When the etch step (*O)3SiF + H2O(g) → (*O)2SiF(OH) + *OH (H2O breaking the Si-O back bond) on α-cristobalite SiO2(101) with 4.9 Q3 silanols per nm² (1.63 nm² cell) is calculated with transition-state theory on r2SCAN+rVV10 (remark: this method missed its lab check on barriers; a higher saddle may lie on the way), the log10 of the rate of crossing the barrier in s⁻¹ (from the gas at 1 Torr, per free site, 250 °C) is -7.3, the log10 of the rate of crossing the barrier in s⁻¹ (from the gas at 1 Torr, per free site, 600 °C) is -3.4, the log10 of the rate constant of crossing the barrier in s⁻¹ (from the adsorbed state, 25 °C) is -14.5, the log10 of the rate constant of crossing the barrier in s⁻¹ (from the adsorbed state, 250 °C) is -3.0 and the log10 of the rate constant of crossing the barrier in s⁻¹ (from the adsorbed state, 600 °C) is 3.1. We ran transition-state theory on HSE06-D3(BJ)//r2SCAN+rVV10 with a CCSD(T) cluster correction on the etch step (*Si)SiHCl2 + HCl(g) → *SiH + SiHCl3(g) (HCl breaking the last Si-Si back bond) on H-covered Si(111) with one adatom bound to each topmost Si (1.15 nm² cell) (remark: r2SCAN+rVV10 missed its lab check on barriers) and found that its log10 of the rate of crossing the barrier in s⁻¹ (from the gas at 1 Torr, per free site, 25 °C) is -25.3, its log10 of the rate of crossing the barrier in s⁻¹ (from the gas at 1 Torr, per free site, 250 °C) is -13.4, its log10 of the rate of crossing the barrier in s⁻¹ (from the gas at 1 Torr, per free site, 600 °C) is -6.9, its log10 of the rate constant of crossing the barrier in s⁻¹ (from the adsorbed state, 25 °C) is -19.4 and its log10 of the rate constant of crossing the barrier in s⁻¹ (from the adsorbed state, 250 °C) is -6.3.